DFT results

GGA-PBEsol predicts that HfZrMo2Ge2 (I4mm) has a formation energy of -0.58 eV atom⁻¹. GGA-PBEsol predicts that Al<sub>2</sub>Ti<sub>3</sub>Zn (Cmmm) has a formation energy of -0.35 eV atom⁻¹. r²SCAN gives Al5AgS8 (F-43m) a formation energy of -1.15 eV atom⁻¹. GGA-PBEsol gives SnGe2 (I41/amd) a formation energy of 0.05 eV atom⁻¹. PET-OMat-S (machine-learned potential) predicts that In2GaPSb2 (P-4m2) has a formation energy of -0.13 eV atom⁻¹. HSE predicts that Al<sub>2</sub>As<sub>3</sub>B<sub>5</sub>P<sub>4</sub> (R3m) (remark: doubtful: it includes the strain energy of another functional's geometry) has a formation energy of -0.19 eV atom⁻¹. DFT-LDA predicts that Bi<sub>2</sub>MgS<sub>6</sub> (C2/m) (remark: doubtful: it includes the strain energy of another functional's geometry) has a formation energy of -0.49 eV atom⁻¹. r2SCAN+D3(BJ) predicts that MoS<sub>4</sub>Se<sub>4</sub>W<sub>3</sub> (P1) has a formation energy of -0.84 eV atom⁻¹. PET-MAD-S 1.6 (machine-learned potential) predicts that Al<sub>2</sub>BaMgSi (Imm2) has a formation energy of -0.30 eV atom⁻¹. SCAN+rVV10 predicts that BaLa<sub>3</sub>Pd (Pm-3m) has a formation energy of -0.18 eV atom⁻¹. PET-MAD-S 1.6 (machine-learned potential) gives Al<sub>3</sub>AsPSb (P3m1) a formation energy of -0.48 eV atom⁻¹. PET-OMat-S+D3(BJ) (machine-learned potential) gives As<sub>4</sub>Br<sub>4</sub>SSe<sub>3</sub> (Cm) a formation energy of -0.42 eV atom⁻¹.